Relaxed structures from a DFT study of NH3 adsorbed on Rh(111) precovered with 3.0 PF3 per nm²

They can include metastable forms and reference structures, such as a clean host or a free molecule. Learned potentials proposed many of the starting structures, and made any amorphous part.

A slab (F9H3NP3Rh64), relaxed in rev-vdW-DF2 with the first 32 atoms held:
80
Lattice="10.7803 0 0 -5.3901 9.336 0 0 0 22.5" pbc="T T F"
Rh 0 1.556 6
Rh 2.695 1.556 6
Rh 5.39 1.556 6
Rh 8.085 1.556 6
Rh -1.347 3.89 6
Rh 1.347 3.89 6
Rh 4.043 3.89 6
Rh 6.738 3.89 6
Rh -2.695 6.224 6
Rh 0 6.224 6
Rh 2.695 6.224 6
Rh 5.39 6.224 6
Rh -4.043 8.558 6
Rh -1.348 8.558 6
Rh 1.348 8.558 6
Rh 4.043 8.558 6
Rh 1.347 0.778 8.2
Rh 4.043 0.778 8.2
Rh 6.738 0.778 8.2
Rh 9.433 0.778 8.2
Rh 0 3.112 8.2
Rh 2.695 3.112 8.2
Rh 5.39 3.112 8.2
Rh 8.085 3.112 8.2
Rh -1.347 5.446 8.2
Rh 1.347 5.446 8.2
Rh 4.043 5.446 8.2
Rh 6.738 5.446 8.2
Rh -2.695 7.78 8.2
Rh 0 7.78 8.2
Rh 2.695 7.78 8.2
Rh 5.39 7.78 8.2
Rh 2.689 0.014 10.38
Rh 8.088 0.005 10.363
Rh -1.353 2.345 10.379
Rh 1.347 2.342 10.379
Rh 4.024 2.337 10.385
Rh 6.739 2.348 10.358
Rh -2.695 4.678 10.384
Rh -0.005 4.662 10.36
Rh 2.685 4.676 10.375
Rh 5.389 4.669 10.359
Rh -4.044 7.003 10.379
Rh -1.355 6.998 10.375
Rh 1.345 6.998 10.382
Rh 4.034 7.002 10.38
Rh -0.005 9.33 10.361
Rh 5.385 9.334 10.357
Rh 5.402 1.555 12.518
Rh 1.342 3.909 12.51
Rh 4.048 3.888 12.515
Rh 6.7 3.896 12.521
Rh -0.015 6.226 12.526
Rh 5.383 6.226 12.527
Rh -4.069 8.574 12.514
Rh -1.338 8.568 12.517
Rh 1.331 8.581 12.53
Rh 4.035 8.553 12.515
Rh -0.007 1.543 12.58
Rh 8.054 1.553 12.602
Rh -1.348 3.895 12.607
Rh 2.691 1.56 12.651
Rh -2.706 6.236 12.711
Rh 2.687 6.228 12.707
P 9.464 2.258 14.419
N 2.643 1.603 14.784
P 2.714 6.196 14.84
P -2.716 6.35 14.843
H 1.805 2.094 15.12
H 3.47 2.087 15.145
H 2.634 0.649 15.159
F 9.471 0.898 15.299
F -0.106 2.922 15.313
F 8.326 2.949 15.337
F 2.684 4.802 15.602
F 3.93 6.822 15.625
F -2.887 7.769 15.559
F 6.954 5.597 15.668
F -1.464 5.881 15.675
F 1.558 6.893 15.656

A slab (F9H3NP3Rh64), relaxed in rev-vdW-DF2 with the first 32 atoms held:
80
Lattice="10.7803 0 0 -5.3901 9.336 0 0 0 22.5" pbc="T T F"
Rh 0 1.556 6
Rh 2.695 1.556 6
Rh 5.39 1.556 6
Rh 8.085 1.556 6
Rh -1.347 3.89 6
Rh 1.347 3.89 6
Rh 4.043 3.89 6
Rh 6.738 3.89 6
Rh -2.695 6.224 6
Rh 0 6.224 6
Rh 2.695 6.224 6
Rh 5.39 6.224 6
Rh -4.043 8.558 6
Rh -1.348 8.558 6
Rh 1.348 8.558 6
Rh 4.043 8.558 6
Rh 1.347 0.778 8.2
Rh 4.043 0.778 8.2
Rh 6.738 0.778 8.2
Rh 9.433 0.778 8.2
Rh 0 3.112 8.2
Rh 2.695 3.112 8.2
Rh 5.39 3.112 8.2
Rh 8.085 3.112 8.2
Rh -1.347 5.446 8.2
Rh 1.347 5.446 8.2
Rh 4.043 5.446 8.2
Rh 6.738 5.446 8.2
Rh -2.695 7.78 8.2
Rh 0 7.78 8.2
Rh 2.695 7.78 8.2
Rh 5.39 7.78 8.2
Rh 2.691 0.011 10.379
Rh 8.082 0.012 10.379
Rh 1.347 2.338 10.381
Rh 4.032 2.334 10.383
Rh 6.74 2.34 10.377
Rh 9.418 2.339 10.374
Rh -2.699 4.682 10.381
Rh -0.007 4.665 10.357
Rh 2.691 4.679 10.373
Rh 5.389 4.666 10.357
Rh -1.357 7 10.373
Rh 1.348 7.006 10.38
Rh 4.03 7.003 10.38
Rh 6.735 7.003 10.374
Rh -0.003 9.331 10.359
Rh 5.384 9.33 10.357
Rh -0.004 1.556 12.511
Rh 5.378 1.557 12.522
Rh -1.343 3.894 12.524
Rh 1.322 3.895 12.518
Rh 4.048 3.888 12.513
Rh 6.712 3.902 12.526
Rh -0.013 6.223 12.522
Rh 5.38 6.227 12.523
Rh -4.068 8.572 12.518
Rh -1.341 8.566 12.514
Rh 1.322 8.567 12.525
Rh 4.049 8.562 12.525
Rh 2.687 1.559 12.647
Rh 8.078 1.561 12.711
Rh -2.705 6.232 12.713
Rh 2.686 6.222 12.707
N 2.635 1.571 14.786
P 8.098 1.579 14.838
P 2.675 6.172 14.835
P -2.711 6.312 14.84
H 1.663 1.602 15.115
H 3.076 0.725 15.159
H 3.124 2.394 15.152
F 7.444 0.387 15.649
F 9.477 1.61 15.625
F 7.398 2.755 15.636
F 2.93 4.794 15.6
F 1.38 6.586 15.642
F -2.429 7.69 15.596
F -1.689 5.439 15.67
F 6.769 5.926 15.652
F 3.711 7.032 15.661

A slab (F9H3NP3Rh64), relaxed in rev-vdW-DF2 with the first 32 atoms held:
80
Lattice="10.7803 0 0 -5.3901 9.336 0 0 0 22.5" pbc="T T F"
Rh 0 1.556 6
Rh 2.695 1.556 6
Rh 5.39 1.556 6
Rh 8.085 1.556 6
Rh -1.347 3.89 6
Rh 1.347 3.89 6
Rh 4.043 3.89 6
Rh 6.738 3.89 6
Rh -2.695 6.224 6
Rh 0 6.224 6
Rh 2.695 6.224 6
Rh 5.39 6.224 6
Rh -4.043 8.558 6
Rh -1.348 8.558 6
Rh 1.348 8.558 6
Rh 4.043 8.558 6
Rh 1.347 0.778 8.2
Rh 4.043 0.778 8.2
Rh 6.738 0.778 8.2
Rh 9.433 0.778 8.2
Rh 0 3.112 8.2
Rh 2.695 3.112 8.2
Rh 5.39 3.112 8.2
Rh 8.085 3.112 8.2
Rh -1.347 5.446 8.2
Rh 1.347 5.446 8.2
Rh 4.043 5.446 8.2
Rh 6.738 5.446 8.2
Rh -2.695 7.78 8.2
Rh 0 7.78 8.2
Rh 2.695 7.78 8.2
Rh 5.39 7.78 8.2
Rh 2.692 0.011 10.38
Rh 8.081 0.012 10.378
Rh 1.348 2.337 10.384
Rh 4.032 2.335 10.38
Rh 6.741 2.342 10.373
Rh 9.418 2.337 10.377
Rh -2.699 4.682 10.381
Rh -0.007 4.665 10.358
Rh 2.692 4.679 10.373
Rh 5.388 4.665 10.357
Rh -1.357 7.001 10.374
Rh 1.349 7.006 10.38
Rh 4.031 7.003 10.38
Rh 6.735 7.002 10.373
Rh -0.002 9.33 10.358
Rh 5.385 9.331 10.358
Rh -0.005 1.557 12.521
Rh 5.376 1.557 12.511
Rh -1.342 3.896 12.523
Rh 1.322 3.895 12.515
Rh 4.048 3.888 12.516
Rh 6.713 3.901 12.528
Rh -0.009 6.226 12.522
Rh 5.384 6.224 12.523
Rh -4.068 8.573 12.514
Rh -1.341 8.566 12.518
Rh 1.323 8.569 12.526
Rh 4.049 8.561 12.523
Rh 2.688 1.559 12.647
Rh 8.075 1.561 12.711
Rh -2.703 6.232 12.713
Rh 2.688 6.222 12.708
N 2.71 1.572 14.786
P 8.044 1.583 14.838
P 2.685 6.171 14.836
P -2.715 6.313 14.84
H 3.678 1.574 15.125
H 2.24 2.409 15.147
H 2.24 0.739 15.156
F 6.664 1.626 15.623
F 8.752 2.755 15.634
F 2.432 4.791 15.599
F 3.975 6.589 15.646
F -3.004 7.69 15.595
F 8.688 0.388 15.653
F 7.042 5.436 15.665
F -1.417 5.931 15.657
F 1.642 7.026 15.659

A slab (F9H3NP3Rh64), relaxed in rev-vdW-DF2 with the first 32 atoms held:
80
Lattice="10.7803 0 0 -5.3901 9.336 0 0 0 22.5" pbc="T T F"
Rh 0 1.556 6
Rh 2.695 1.556 6
Rh 5.39 1.556 6
Rh 8.085 1.556 6
Rh -1.347 3.89 6
Rh 1.347 3.89 6
Rh 4.043 3.89 6
Rh 6.738 3.89 6
Rh -2.695 6.224 6
Rh 0 6.224 6
Rh 2.695 6.224 6
Rh 5.39 6.224 6
Rh -4.043 8.558 6
Rh -1.348 8.558 6
Rh 1.348 8.558 6
Rh 4.043 8.558 6
Rh 1.347 0.778 8.2
Rh 4.043 0.778 8.2
Rh 6.738 0.778 8.2
Rh 9.433 0.778 8.2
Rh 0 3.112 8.2
Rh 2.695 3.112 8.2
Rh 5.39 3.112 8.2
Rh 8.085 3.112 8.2
Rh -1.347 5.446 8.2
Rh 1.347 5.446 8.2
Rh 4.043 5.446 8.2
Rh 6.738 5.446 8.2
Rh -2.695 7.78 8.2
Rh 0 7.78 8.2
Rh 2.695 7.78 8.2
Rh 5.39 7.78 8.2
Rh 2.696 0.008 10.361
Rh 5.388 0.003 10.372
Rh 10.768 0.002 10.357
Rh 1.342 2.342 10.37
Rh 4.037 2.347 10.381
Rh 6.737 2.339 10.357
Rh 9.428 2.335 10.367
Rh 0.004 4.669 10.369
Rh 2.692 4.671 10.38
Rh 5.38 4.668 10.375
Rh 8.075 4.679 10.378
Rh -1.356 6.994 10.38
Rh 1.344 7.006 10.377
Rh 4.042 7.001 10.36
Rh 6.738 6.993 10.386
Rh 2.681 9.334 10.38
Rh 2.694 1.54 12.527
Rh 5.384 1.562 12.524
Rh 8.061 1.56 12.525
Rh 6.742 3.883 12.512
Rh -0.003 6.237 12.516
Rh 2.687 6.231 12.524
Rh 5.375 6.247 12.522
Rh -4.058 8.583 12.517
Rh -1.372 8.572 12.513
Rh 4.051 8.568 12.524
Rh -0.005 1.548 12.603
Rh -1.36 3.887 12.579
Rh 1.326 3.894 12.602
Rh -2.702 6.233 12.647
Rh 4.041 3.896 12.703
Rh 1.344 8.561 12.713
P -0.138 3.089 14.44
P 4.114 3.945 14.836
N -2.672 6.221 14.781
P 1.279 8.566 14.845
H -1.833 5.739 15.126
H 7.281 5.739 15.149
H -2.667 7.18 15.141
F -1.317 2.409 15.313
F -0.17 4.47 15.329
F 1.037 2.46 15.353
F 6.595 0.596 15.631
F 5.416 4.521 15.563
F 0.085 7.84 15.601
F 4.026 2.606 15.661
F 3.065 4.783 15.661
F 2.457 7.915 15.667
